trigonal Y$_{3}$As$_{2}$Bi (space group #164) by rMS-RPBEl (remark: doubtful: it includes the strain energy of another functional's geometry) -> energy of formation -1.38 eV/atom
Sr4BiTeSBr (space group I-4m2) by HSE06 hybrid DFT -> energy of formation -1.80 eV/atom
rhombohedral NbGaBr$_{6}$ (space group #148) by TM -> energy of formation -0.95 eV/atom
tetragonal HfZrNb$_{2}$Ge$_{2}$ (space group #107) by r2SCAN meta-GGA -> energy of formation -0.74 eV/atom
monoclinic Ca$_{2}$TaN$_{3}$ (space group #15) by HSE06 hybrid DFT -> energy of formation -1.30 eV/atom
tetragonal TiZn$_{2}$Al (space group #123) by DFT (PBEsol) -> energy of formation -0.35 eV/atom
orthorhombic ordered Hf$_{0.5}$Ti$_{0.5}$C (space group #59) by HSE06 hybrid DFT (remark: doubtful: it includes the strain energy of another functional's geometry) -> energy of formation -0.98 eV/atom
tetragonal W$_{3}$As$_{4}$ (space group #139) by HSE06 hybrid DFT -> energy of formation 0.18 eV/atom